{"formula": "Ti3Mo5", "sg": "Cmmm", "xc": "DFT-PBEsol", "lowest zone-center optical phonon frequency (negative if imaginary) [cm⁻¹]": 143.3, "electron-phonon interaction constant lambda": 0.861, "mean free path of electrons at 300 K [nm]": 3.248}
{"formula": "Ag2HgSiS4", "sg": "I-42m, tetragonal", "xc": "DFT-PBEsol", "lowest zone-center optical phonon frequency (negative if imaginary) [cm⁻¹]": 25.33}
{"formula": "TlHSnF6", "sg": "P1, triclinic", "xc": "SevenNet-0 (machine-learned potential)", "lowest zone-center optical phonon frequency (negative if imaginary) [cm⁻¹]": 33.43}
{"formula": "Nb3VP4", "sg": "P3m1, trigonal", "xc": "DFT-HSE06", "lowest zone-center optical phonon frequency (negative if imaginary) [cm⁻¹]": 122.5}
{"formula": "CuBTeSe", "sg": "Cc, monoclinic", "xc": "DFT-PBEsol", "lowest zone-center optical phonon frequency (negative if imaginary) [cm⁻¹]": 70.57}
{"formula": "CH4", "sg": "I-43m", "case": "at 1 GPa", "xc": "rVV10", "remark": "doubtful: the pseudopotential, basis or grid may have caused an error", "lowest zone-center optical phonon frequency (negative if imaginary) [cm⁻¹]": 213.6}
{"formula": "AuAlSe2", "sg": "R-3m, rhombohedral", "xc": "DFT-PBEsol", "lowest zone-center optical phonon frequency (negative if imaginary) [cm⁻¹]": 62.29, "average ε_∞": 8.797, "n_avg (long-wavelength limit, mean over directions)": 2.966, "refractive index difference n_e − n_o": 0.521}
{"formula": "FePd", "sg": "I4_1/amd, tetragonal", "case": "(001) plane strained biaxially by -0.5%", "xc": "MEAM (force field)", "lowest zone-center optical phonon frequency (negative if imaginary) [cm⁻¹]": 134.9}